Computed values

According to GLLB-SC, Pt2SnGeSe2 [P2_1] has a theoretical smallest direct gap of 0.747 eV.
At the vdW-DF level, LiSnH [P21/m] shows a formation energy of -0.15 eV per atom.